Computed values

| compound | theory | remark | result |
|---|---|---|---|
| film of orthorhombic Ag₂O₃(010) on β-In₂S₃(001) | r²SCAN+rVV10 | - | ideal work of separation 1.50 J/m^2; shortest interatomic distance across the interface 1.60 angstrom; interface dipole Δ 0.457 eV |
| Fm-3m CaF2(111) on P4/nmm LaCuOS(001) | r²SCAN+rVV10 | - | ideal work of separation 0.470 J/m^2; shortest interatomic distance across the interface 2.14 angstrom; interface dipole Δ -0.581 eV |
| film of hexagonal GaN(112̄0) on tetragonal ZrO₂(100) | r²SCAN+rVV10 | - | ideal work of separation 1.33 J/m^2; shortest interatomic distance across the interface 1.89 angstrom; interface dipole Δ 1.38 eV |
| film of tetragonal MoO₂(001) on cubic Y₂Ti₂O₇(100) | r²SCAN+rVV10 | this method failed a lab check: work of separation | ideal work of separation 1.59 J/m^2 |
| P21/c LaTaO4(001) on C2/c Ta2O5(100) | r²SCAN+rVV10 | - | ideal work of separation 1.21 J/m^2; shortest interatomic distance across the interface 2.03 angstrom |
| Fd-3m La2Zr2O7(110) on Fm-3m CdF2(110) | r²SCAN+rVV10 | - | ideal work of separation 1.27 J/m^2; shortest interatomic distance across the interface 2.19 angstrom; interface dipole Δ -0.698 eV |
| film of tetragonal WSi₂(001) on cubic AlSb(100), coincidence cell 2 | r²SCAN+rVV10 | this method failed a lab check: work of separation | ideal work of separation 2.01 J/m^2 |
| P3121 AlPO4(0001) on R-3 Y6WO12(10-11) | r²SCAN+rVV10 | - | ideal work of separation 2.49 J/m^2; shortest interatomic distance across the interface 1.73 angstrom; interface dipole Δ 0.160 eV |
| P63/mmc La(0001) on Fm-3m Li3Sb(110) | r²SCAN+rVV10 | this method failed a lab check: work of separation | ideal work of separation 1.38 J/m^2 |
| film of orthorhombic Ni₃B(011) on cubic ZnS(110) | r²SCAN+rVV10 | this method failed a lab check: work of separation | ideal work of separation 1.98 J/m^2 |
| Fm-3m Al(100) on Fm-3m SrS(100) | r²SCAN+rVV10 | this method failed a lab check: work of separation | ideal work of separation 0.546 J/m^2 |
| film of cubic FeRh(100) on cubic CdTe(100) | r²SCAN+rVV10 | this method failed a lab check: work of separation | ideal work of separation 2.24 J/m^2 |